## chlorinated α-Al2O3 (0001), terminal Cl at 5.1 nm⁻², bridging OH at 5.1 nm⁻², C atom (in C4H10AlO; bonded to 3 H and Al) of the adsorbed product of the step O-H* + AlMe2(OiPr) → O-AlMe(OiPr)* + CH4, surface coverage 0.73 nm⁻²
PBEsol ΔSCF on r2SCAN+rVV10 geometries results
remark: not checked against measurements; the product may have lower forms
C 1s CLS (reference: C bonded to 3 H and Al in AlMe2(OiPr) gas): -0.08 eV

## SiO2 on the polar faces of 4H-SiC, C atom (bonded to 4 Si at 1.77 to 1.87 Å; 2.8 Å from the defect's centre; 1.6 Å into the 4H-SiC from the interface at the Si face (0001) of 4H-SiC) at interstitial H (charge +1; 1.1 Å into the amorphous SiO2 from the interface at the Si face (0001) of 4H-SiC) in a stack
r2SCAN ΔSCF on HSE06 geometries results
remark: atoms' shifts narrowly missed their lab check; one small model of the interface
C 1s chemical shift relative to the same atom in the absence of the defect: 1.58 eV

## bare NiAl(110) surface, C atom (in a molecule with no bond to the surface; bonded to 3 H and C) of intact adsorbed Pt(MeCp)Me3, surface coverage 1.08 nm⁻²
PBEsol ΔSCF on r2SCAN+rVV10 geometries results
remark: not checked against measurements
core-level C 1s binding-energy shift (relative to C bonded to 3 H and C in gaseous Pt(MeCp)Me3, after adding the adsorbate-free surface's work function): -1.17 eV

## hydroxylated m-HfO2(-111) with terminal and bridging OH coverages of 2.3 and 2.3 nm⁻², C atom (bonded to 3 H and N; one of 10 alike) of intact adsorbed Ta(NMe2)5, surface coverage 0.76 nm⁻²
HSE06 ΔSCF on r2SCAN+rVV10 geometries results
remark: not checked against measurements; at best metastable, as a reacted form is lower
ΔEb C 1s relative to C bonded to 3 H and N in PDMAT vapor: -0.42 eV

## bare AlN(10-10) surface, C atom (bonded to 3 H and N; one of 2 alike) of intact adsorbed SiH3(NMe2), surface coverage 1.08 nm⁻²
HSE06 ΔSCF on r2SCAN+rVV10 geometries results
remark: not checked against measurements; at best metastable, as a reacted form is lower
core-level C 1s binding-energy shift (relative to C bonded to 3 H and N in gaseous SiH3(NMe2)): -1.22 eV

## W(110)-(2×1)-O (θ = 1/2, 3-fold hollow sites), C atom (in CH3; bonded to 3 H, and to 3 W of the surface) of the adsorbed product of the step InMe3 → InMe2* + Me*, surface coverage 0.88 nm⁻²
PBEsol ΔSCF on r2SCAN+rVV10 geometries results
remark: not checked against measurements; the product may have lower forms
chemical shift ΔEb of the C 1s core level, vacuum-referenced by adding the adsorbate-free surface's work function, relative to C bound to 3 H and In in an isolated In(CH3)3 molecule: -0.26 eV

## diamond(100)-2×1, clean, symmetric-dimer model, C atom (bonded to 2 O and C, and to C of the surface) of intact adsorbed acetic acid, surface coverage 0.99 nm⁻²
HSE06 ΔSCF on r2SCAN+rVV10 geometries results
remark: not checked against measurements; a lower magnetic state wasn't used; at best metastable, as a reacted form is lower
chemical shift ΔEb of the carbon 1s binding energy relative to carbon bonded to 2 oxygen atoms and to carbon in AcOH vapour: -2.35 eV

## clean (100) surface of silicon with p(2×2) ordering of buckled dimers, C atom (bonded to 2 H, N and C) of intact adsorbed EtNH2, surface coverage 0.85 nm⁻²
HSE06 ΔSCF on r2SCAN+rVV10 geometries results
remark: not checked against measurements
core-level C 1s binding-energy shift (relative to C bonded to 2 H, N and C in gaseous EtNH2): 0.18 eV

## pristine Rh(111), C atom (bonded to 3 C, and to Rh of the surface) of intact adsorbed Ru(EtCp)2, surface coverage 1.01 nm⁻²
RPBE ΔSCF on r2SCAN+rVV10 geometries results
remark: not checked against measurements; partly dissociated, with a bond stretched by over 18%
core-level C 1s binding-energy shift (relative to C bonded to 3 C and Ru in gaseous Ru(EtCp)2, after adding the adsorbate-free surface's work function): -0.57 eV

## O(2×2)/Ru(0001) surface with hcp-site O at 1/4 ML coverage, C atom (in C8H20N2Si; bonded to 3 H and C; C-C 1.53 Å; one of 5 alike) of reacted SiH2(NHtBu)2 (split into C8H20N2Si (on O and Ru) and 2 × H (on Ru)), surface coverage 0.57 nm⁻²
r2SCAN ΔSCF on r2SCAN+rVV10 geometries results
remark: not checked against measurements; other products may be lower
core-level C 1s binding-energy shift (relative to C bonded to 3 H and C in gaseous SiH2(NHtBu)2, after adding the adsorbate-free surface's work function): -0.45 eV
initial-state part of the C 1s shift (relative to C bonded to 3 H and C in gaseous SiH2(NHtBu)2, after adding the adsorbate-free surface's work function): 0.98 eV
final-state (screening) part of the C 1s shift (relative to C bonded to 3 H and C in gaseous SiH2(NHtBu)2, after adding the adsorbate-free surface's work function): -1.43 eV

## OH-terminated 4H-SiC(0001) (one OH per surface Si atom), C atom (bonded to 3 H and C; one of 2 alike) of intact adsorbed AlMe2(OiPr), surface coverage 1.02 nm⁻²
PBEsol ΔSCF on r2SCAN+rVV10 geometries results
remark: not checked against measurements; an idealized termination
C 1s CLS (zero at C attached to 3 H and C in gas-phase Me2AlOiPr): -0.86 eV

## bare (0001) β-Si3N4, C atom (bonded to H and 2 C, and to Si of the surface) of intact adsorbed Ru(EtCp)2, surface coverage 0.67 nm⁻²
HSE06 ΔSCF on r2SCAN+rVV10 geometries results
remark: not checked against measurements; the surface is metastable, as it has a lower form; partly dissociated, with a bond stretched by over 18%
core-level C 1s binding-energy shift (relative to C bonded to H, 2 C and Ru in gaseous Ru(EtCp)2, 1.43, 1.43 and 2.18 Å from its heavy neighbours): -0.24 eV

## low-cristobalite SiO2 (101) facet terminated by single silanols at 4.9/nm², C atom (in C4H10InO3; bonded to 2 H, C and In) of the adsorbed product of the step O-InEt2* + O3 → O-InEt(OOOEt)* (earlier: InEt3 binds at O-H and loses Et as C2H6), surface coverage 0.61 nm⁻²
HSE06 ΔSCF on r2SCAN+rVV10 geometries results
remark: not checked against measurements; the product may have lower forms
core-level C 1s binding-energy shift (relative to C bonded to 2 H, C and In in gaseous InEt3): 0.72 eV

## amorphous InGaZnO4 with 6.9 OH per nm², C atom (bonded to 3 H and N; one of 8 alike) of intact adsorbed Ti(NMe2)4, coverage 0.86 per nm²
PBEsol ΔSCF on r2SCAN+rVV10 geometries results
remark: not checked against measurements; one small patch, and a learned potential made the glass; the surface is metastable, as it has a lower form
carbon 1s core-level binding-energy shift relative to C bonded to 3 H and N in gaseous Ti[N(CH3)2]4, mean of 8 atoms of this kind: -0.41 eV

## pristine Al(111), C atom (in C2H5; bonded to 3 H and C; one of 2 alike) of the adsorbed product of the step ZnEt* → Zn* + Et* (earlier: ZnEt2 dissociates at its bond to Et), surface coverage 0.91 nm⁻²
r2SCAN ΔSCF on r2SCAN+rVV10 geometries results
remark: not checked against measurements; the product may have lower forms
C 1s core-level shift vs. C bonded to 3 H and C in gaseous DEZ (adsorbate-free surface work function added): -1.81 eV
initial-state part of the C 1s shift (relative to C bonded to 3 H and C in gaseous ZnEt2, after adding the adsorbate-free surface's work function): 0.23 eV
final-state (screening) part of the C 1s shift (relative to C bonded to 3 H and C in gaseous ZnEt2, after adding the adsorbate-free surface's work function): -2.04 eV

## pristine Mo(110), C atom (bonded to 3 H and N; one of 4 alike) of intact adsorbed Zr(NEtMe)4, surface coverage 0.65 nm⁻²
PBEsol ΔSCF on r2SCAN+rVV10 geometries results
remark: not checked against measurements
core-level C 1s binding-energy shift (relative to C bonded to 3 H and N in gaseous Zr(NEtMe)4, a mean over 4 such atoms, after adding the adsorbate-free surface's work function): -0.53 eV